Cs1 S7 Sc1 V2 (No. 5) by DFT-HSE06 -> theoretical band gap 2.15 eV
Cr1 In1 Te3 (No. 11) by DFT-HSE06 -> theoretical band gap 0.00 eV
C2H3ClOS (No. 62) by DFT-HSE06 -> theoretical band gap 5.09 eV
K2 Pa1 Se4 Sr1 (No. 10) by DFT-HSE06 -> theoretical band gap 2.29 eV
C12H12N2O6 (No. 2) by DFT-HSE06 -> theoretical band gap 3.82 eV
InV(BF4)F2 (P1) by r2SCAN+U+rVV10 -> theoretical band gap 2.42 eV
Ba1 Hg1 O7 P2 (No. 2) by DFT-HSE06 -> theoretical band gap 3.99 eV
Ca1 Hf1 Ir2 Sc1 (No. 119) by DFT-r2SCAN -> theoretical band gap 0.00 eV